Calculated properties

| formula | space group | system | functional | remark | result | experimental value |
|---|---|---|---|---|---|---|
| Co3NbO6 | R3 | - | r2SCAN+U | - | E_form -1.83 eV/atom | - |
| La2MnSiN4 | I-4 | - | r2SCAN | - | magnetization M 0.00 μB/atom | - |
| KMgO6(O2) | I-4c2 | - | r2SCAN | - | E_form -0.66 eV/atom | - |
| B3N3Cl6 | R3, no. 146 | - | r2SCAN+D4 | - | computed min. direct gap 3.05 eV | - |
| cesium cobalt palladium fluoride (Cs2CoPdF6) | P4/mmm, no. 123 | transition: Néel | r2SCAN linear response | - | T_N^MFA (linear response) 751 K; paramagnetic Curie temperature θp from linear-response theory -380 K; magnon bandwidth from linear-response theory 283 meV; spin-wave speed c from linear-response exchange parameters 34.4 km/s | - |
| lithium hafnium manganese phosphide (LiHf2Mn3P3) | Amm2, no. 38 | - | PBEsol | - | magnetization M 0.19 μB/atom | - |
| lithium gallium silicide (Li6GaSi) | R3m, no. 160 | - | r2SCAN | - | E_form -0.22 eV/atom | - |
| potassium gadolinium sulfide (KGd3S5) | C2/m, no. 12 | - | PBE | - | maximum local magnetic moment 6.89 μ_B; saturation magnetization 0.00 T; energy change from FM to the most stable non-FM ordering -5 meV per magnetic atom | - |
| sodium iron oxide (Na3FeO2) | P42/mnm, no. 136 | - | r2SCAN | - | theoretical density 2.71 g/cm^3; energy above the convex hull of competing phases 78 meV atom⁻¹; cohesive energy 3.51 eV/atom | - |
| barium titanium telluride (BaTiTe3) | Pnma, no. 62 | - | r2SCAN+rVV10 | - | volume per atom 31.5 Å^3/atom | - |
| K2NaIF2 | P21/m | - | r2SCAN | - | E_form -2.44 eV/atom | - |
| lithium uranium osmium oxide (LiUOsO6) | P-31c, no. 163 | - | r2SCAN+U | - | computed min. direct gap 1.00 eV | - |
| sodium metaborate | P21/c, no. 14 | - | HSE06 | - | E_form -2.31 eV/atom | NaBO2 (R-3c): formation enthalpy = -977 kJ/mol (298 K) |
| CoBC4N4 | C2/c, no. 15 | - | r2SCAN | - | E_form 0.15 eV/atom | - |
| Lu3Rh2In3Sn | P-6 | - | PBE | - | E_form -0.67 eV/atom | - |
| NaCaSbO4 | P2/m, no. 10 | - | r2SCAN | - | magnetization M 0.00 μB/atom | - |
| LuCrB4 | Cmmm | no spin | r2SCAN | - | theoretical density 8.04 g/cm^3; cohesive energy 6.12 eV/atom; D(EF) 0.06 per eV per atom | - |
| chromium titanium vanadium nitride (CrTiV3N5) | Imm2, no. 44 | - | PBE | - | shear modulus 249 GPa; E 594 GPa | - |
| vanadium arsenide (V2As) | Pmmn, no. 59 | - | PBEsol | - | theoretical density 7.27 g/cm^3; D(EF) 0.77 per eV per atom | V2As (phase not stated): density = 6.39 g/cm³ |
| Cr2CCl2 | P63/mmc, no. 194 | - | r2SCAN+rVV10 | the magnetic order is undecided | magnetization M 0.00 μB/atom | - |
| rhombohedral potassium hexafluoroarsenate | - | compare: mixture | PBEsol against the same mixture | - | E(compound) − E(competing-phase mixture) in PBEsol -224 meV atom⁻¹ | - |
| LiTl2O2F3 | R-3m, no. 166 | - | HSE06 | - | computed band gap Eg 1.80 eV | - |
| lithium cobalt iron oxide (Li3Co2Fe2O8) | C2/m, no. 12 | - | r2SCAN+U | - | magnetization M 0.20 μB/atom | - |
| tetradymite-type Sb2Te2Se | - | - | rev-vdW-DF2 | - | E_form -0.18 eV/atom | - |